Computed values

hybrid DFT (HSE06) gives ZnCu<sub>2</sub>SiSSe<sub>3</sub> (space group Cm, no. 8) (remark: without LO-TO splitting) an ω<sub>max</sub>(Γ) of 472 cm^-1.